Calculated properties

BaPdRuGe2 in I-4m2 / DFT-PBEsol / volume: 20.7 Å³ per atom
Li$_4$MgP$_2$ in P4$_2$/mnm / DFT-r2SCAN / volume: 14.9 Å³ per atom
PdTa in Pm$\bar{3}$m / DFT-PBEsol / volume: 16.3 Å³ per atom
ZrPt3Se6Te2 in P3m1 / r2SCAN+D3(BJ) / volume: 23.1 Å³ per atom
Sn$_2$Mn$_5$Si in Cmmm / DFT-PBEsol / volume: 12.9 Å³ per atom
ordered PtSe$_{0.125}$S$_{0.875}$ in P1, +1.6% uniaxial strain along [010] / DFT-HSE06 / volume: 17.4 Å³ per atom
CoGe$_2$ in Cmce, -2% uniaxial strain along [100] / DFT-r2SCAN / volume: 14.0 Å³ per atom
Sn$_3$Pb$_3$S$_4$Se$_2$ in P3m1, -3% uniaxial strain along [11-20] / DFT-HSE06 (remark: doubtful: the cells may differ in a second way, such as a distortion that only some of them made, so their differences needn't come from the stated change) / volume: 26.6 Å³ per atom
Al$_4$Ga$_3$InAs$_8$ in C2, at 4.5 GPa / DFT-HSE06 / volume: 22.3 Å³ per atom
Ti$_2$Ca$_2$O$_5$ in Pmmm / MACE-MPA-0 (machine-learned potential) / volume: 12.9 Å³ per atom
Rh4Co2In2BC in I4/mmm / DFT-PBEsol / volume: 12.7 Å³ per atom
TaLaSr$_2$O$_6$ in C2/m, -1% biaxial strain in the (001) plane / DFT-r2SCAN / volume: 15.1 Å³ per atom